Within r²SCAN + T-matrix and Boltzmann transport, substitutional Ti on the Zn site (TiZn) in ZnInGaO4 (IGZO) (R3m, no. 160) (ordered host, 1×10²⁰ defects per cm³ in charge state +2, at 300 K, within the RTA, excluding free-carrier scattering) (remark: this method missed its lab check on dopants that give free carriers; the defect's scattering is probably a little low; the real, disordered material conducts heat much less well) is found to have a Λph at 50% cumulative κph of 200 nm.